First-principles data

## trigonal Mo1 Nb1 S1 Se3 (space group P3m1)
GFN1-xTB (tight binding) results
remark: without LO-TO splitting
top zone-centre optical mode: 350 cm-1

## orthorhombic Mg2 S1 Se1 (space group Pmn21)
PET-MAD-S 1.6 (machine-learned potential) results
remark: without LO-TO splitting
top zone-centre optical mode: 348 cm-1

## wurtzite BAs (space group P63mc)
PET-OMAD-S (machine-learned potential) results
frequency of the lowest Γ-point optical mode (negative values denote imaginary frequencies): 115.5 cm-1

## CaB2SnO6 (space group R-3)
PBE results
remark: doubtful
mh* (harmonic average over directions): 2.696 m₀

## orthorhombic Cu1 Pd3 (space group Pmmm)
PBE results
atomic volume: 15 Å³ per atom

## rhombohedral As1 I1 N1 Na1 (space group R3m)
r²SCAN results
ΔHf: 0.0 eV atom⁻¹

## rhombohedral Li2 O6 Sb1 Ta1 (space group R3)
PBEsol results
ΘD (elastic): 601.1 K

## orthorhombic Ag2 Au1 Cu1 In12 (space group Pmm2), at 2 GPa
r²SCAN results
density of states within about 0.4 eV of the Fermi energy: 0.317 states/eV per atom

## rhombohedral Ag1 Al2 Cd4 Ir1 (space group R3m), at 10 GPa
PBEsol results
calculated energy gap: 0.0 eV

## monoclinic S3 Se4 Te1 W4 (space group Cm), +1.6% uniaxial strain along [010], other dimensions held
r2SCAN+D3(BJ) results
calculated Eg^dir: 1.194 eV

## rhombohedral Br3 Cl3 Cs1 Pt1 Rb1 (space group R3m)
r²SCAN results
ΔHf: -1.4 eV atom⁻¹

## ScGa2Al3N6 (space group Cm)
PET-OMat-S (machine-learned potential) results
atomic volume: 12 Å³ per atom

## O8 Sn3 V2, 2D sheet
HSEsol results
calculated energy gap: 3.2 eV

## AlB7N8 (space group P-6m2), at 2 GPa
HSE06@PBE results
calculated energy gap: 3.9 eV

## monoclinic Ge1 O4 Sn1 (space group P21/c), +1% biaxial strain in the (001) plane, other dimensions held
GLLB-SC results
calculated energy gap: 2.7 eV

## orthorhombic Al2 La1 Lu1 O6 (space group Imm2)
LDA results
mh* (harmonic average over directions): 0.982 m₀